First-principles data

Within PBEsol, SnInNi₆ (P-6m2) is found to have a phonon-limited resistivity at 300 K of 16.5 μΩ cm.

Within HSE06, Ga₄Ca₂Sr (Immm) (ε_biax = +3.6% in the (001) plane) is found to have a volume of 28.2 Å³ per atom.

Pb₂Au₂LiNaTe₄ (P2) (uniaxial strain ε = -1% along [100]) was studied in TASK, where its theoretical band gap equals 1.71 eV.

Within rVV10, PbGeS₂Se₂ (C2/m) is found to have a density of 5.886 g/cm³, a mean distance to the nearest neighbour of 2.755 Å, a lattice constant a of 7.070 Å, a lattice constant b of 3.944 Å, a lattice constant c of 10.24 Å and a β of the conventional cell of 97.18 °.

PdBa₄P (P2/m) was studied in SevenNet-0 (machine-learned potential), where its highest zone-centre vibration of the computed cell equals 190.0 cm⁻¹.

In2AlGaTe4 (P1) was studied in PBEsol, where its theoretical smallest direct gap equals 0.260 eV.

Ba₄N₂FI (R-3m) was studied in HSE06, where its electron effective mass equals 0.60 electron masses.

HfO₂ (Pca2₁) (ε_biax = +1% in the (100) plane) was studied in LDA, where its theoretical band gap equals 4.25 eV. Experiment gives unstrained HfO2 (phase not stated) a band gap of 5.8 eV (approximate value).

Within TM, TaZnN₂ (I4₁/amd) is found to have a theoretical band gap of 0.00 eV.

AgY₂In (P4/mmm) was studied in r²SCAN, where its volume equals 25.2 Å³ per atom.

LuBa₂O₃Cl (P4/nmm) was studied in WC, where its electron effective mass equals 0.71 electron masses.

Within vdW-DF3-opt1, CaMg3Se4 (Cm) (-3.6% uniaxial strain along [010], other dimensions held) is found to have a theoretical smallest direct gap of 2.625 eV.